Simulation summary

1. Th4As3P [Im-3m]: r2SCAN bulk modulus B 103 GPa